Calculated properties

SrPb2Te3 (P-3m1), on the lattice of SrCa2Te3 by r2SCAN → median energy of the optical transitions 3.292 eV
monoclinic ordered In<sub>0.25</sub>Ga<sub>0.5</sub>Al<sub>0.25</sub>Sb (C2) by HSE06 → median energy of the optical transitions 3.756 eV
SbSeBr (P3m1) by rev-vdW-DF2 → median energy of the optical transitions 3.248 eV
monoclinic Ba<sub>2</sub>BiTaO<sub>6</sub>, uniaxially strained by -0.75% along [001] by PBEsol → median energy of the optical transitions 6.339 eV, energy relative to the unstrained cell 0.499 meV/atom, uniaxial stress, positive in tension -1.242 GPa
orthorhombic selenium(IV) oxide (Pmc2<sub>1</sub>) by rev-vdW-DF2 (remark: doubtful: it relaxed to a cell whose proportions differ from the given one's by over 8%) → median energy of the optical transitions 6.246 eV
orthorhombic ordered Mg<sub>0.2</sub>Cd<sub>0.4</sub>Zn<sub>0.4</sub>O (C222) by HSE06 → median energy of the optical transitions 8.752 eV
rhombohedral ordered LaAl<sub>0.5</sub>In<sub>0.5</sub>O<sub>3</sub> (R-3) by TASK → median energy of the optical transitions 10.20 eV
orthorhombic aluminium selenide (Pna2<sub>1</sub>) by r2SCAN → median energy of the optical transitions 5.677 eV